Calculations on a sheet of Mo2SeS3 (-0.8% uniaxial strain along a shortest lattice vector) with PBEsol yield an EA of 4.02 eV.
Calculations on a sheet of BiSbTe3 (+1.5% biaxial strain in its plane) with rSCAN yield an EA of 4.52 eV.